Simulation summary

Ca3Al3NbSi2O14 [P321] was studied in G0W0 from r2SCAN, with spin-orbit coupling where it matters, at 300 K, where its valence-band density of states mass from G₀W₀ equals 8.47 m_e.
Within G0W0 from r2SCAN, with spin-orbit coupling where it matters, at 300 K, BeLiP [P4/nmm] (start: r²SCAN, carriers: holes) is found to have a valence-band density of states mass from G₀W₀ of 1.65 m_e.
CdSr2SbP [Cmc21] was studied in G0W0 from r2SCAN, with spin-orbit coupling where it matters, at 300 K, where its valence-band density of states mass from G₀W₀ equals 0.71 m_e.
Within G0W0 from r2SCAN, with spin-orbit coupling where it matters, at 300 K, SnLi2SiS4 [I-42m] is found to have a valence-band density of states mass from G₀W₀ of 1.95 m_e.
Within G0W0 from r2SCAN, with spin-orbit coupling where it matters, at 300 K, SnHf3O8 [P2] is found to have a valence-band density of states mass from G₀W₀ of 5.94 m_e.
Within G0W0 from r2SCAN, with spin-orbit coupling where it matters, at 300 K, Ga3Sr3SbSi2O14 [P321] is found to have a valence-band density of states mass from G₀W₀ of 14.86 m_e.
Within G0W0 from r2SCAN, with spin-orbit coupling where it matters, at 300 K, Ga3BN4 [Cm] (start: r²SCAN, carriers: holes) is found to have a valence-band density of states mass from G₀W₀ of 1.15 m_e.
Within G0W0 from r2SCAN, with spin-orbit coupling where it matters, at 300 K, Ga2SrP2 [R-3m] is found to have a valence-band density of states mass from G₀W₀ of 0.21 m_e.
Within G0W0 from r2SCAN, with spin-orbit coupling where it matters, at 300 K, antiperovskite Ca3BiN [Pm-3m] is found to have a valence-band density of states mass from G₀W₀ of 0.29 m_e.
ordered In0.75Al0.25P [P-43m] was studied in G0W0 from r2SCAN, with spin-orbit coupling where it matters, at 300 K, where its valence-band density of states mass from G₀W₀ equals 1.31 m_e.
LiAsO3 [C2/c] (start: r²SCAN, carriers: holes) was studied in G0W0 from r2SCAN, with spin-orbit coupling where it matters, at 300 K, where its valence-band density of states mass from G₀W₀ equals 6.28 m_e.
Within G0W0 from r2SCAN, with spin-orbit coupling where it matters, at 300 K, BiLa3O6 [R-3] is found to have a valence-band density of states mass from G₀W₀ of 5.15 m_e.